Simulation summary

Task: estimate the r²SCAN+rVV10 result for MnInGaS4 (R3m).
Answer: volume 22 Å³ per atom

Q: What does r²SCAN+rVV10 give for RbK2In3Br6 (C2/m)?
A: The volume is 36 Å³ per atom.

Q: What does r²SCAN give for CuAgGa (P4/nmm)?
A: The volume is 15 Å³ per atom.

Q: What does r²SCAN+rVV10 give for CsNpTe2Cl (P2_1/m)?
A: The volume is 39 Å³ per atom.

Task: estimate the r²SCAN+rVV10 result for K7AuH5 (Cmcm).
Answer: volume 26 Å³ per atom

Task: estimate the r²SCAN result for Ca2SnN (Cmcm).
Answer: volume 22 Å³ per atom

Q: What does r²SCAN give for CaAlSn2 (I4/mmm)?
A: The volume is 26 Å³ per atom.

Task: estimate the r²SCAN result for CaCo2SiC (Cmcm).
Answer: volume 13 Å³ per atom

Q: What does r²SCAN give for TiIrZn3 (P21/m)?
A: The volume is 15 Å³ per atom.

Q: What does r²SCAN give for AuGaS2 (R-3m)?
A: The volume is 20 Å³ per atom.

Task: estimate the r²SCAN result for ZrPt2 (I4/mmm).
Answer: volume 17 Å³ per atom

Task: estimate the r²SCAN result for Sc3RhGa5 (P-62m).
Answer: volume 17 Å³ per atom